With r²SCAN, we obtain for the NbWB(111) surface [Cmcm, #63] a surface formation energy of 3.27 J/m2. With r2SCAN+rVV10, we obtain for the YCdAsSe(011̄2) surface [P3m1, #156] a surface formation energy of 0.64 J/m2. Calculations on MnIn₂₃As₈Se₂₃Br [Cm, #8] with r2SCAN+rVV10 yield a rigidity modulus of 16 GPa. With GGA-PBEsol, we obtain for the LaB₂C(112̄3) surface [R3̄m, #166] a surface formation energy of 1.42 J/m2. Calculations on Cd₄Be₃Si₃O₁₂Te [P4̄3n, #218] with the study of doping limits (r2SCAN, against HSE06's band edges) yield an n-type doping limit below the CBM of 0.05 eV. With r²SCAN, we obtain for the NiAu₇(111) surface [Fm3̄m, #225] (remark: on the NiAu3 side of (111), with the saddle 0.22 eV below the gas) a H₂ dissociation barrier starting from the gas-phase molecule at the r2SCAN level of 0 eV. With HSE, we obtain for Ca6ZnMnZr8O24 [R3] a calculated Eg of 4.76 eV. Calculations on Zn₃RhSe₄ [P4̄3m, #215] with r²SCAN yield a magnetic moment per atom of 0.00 μ_B/atom.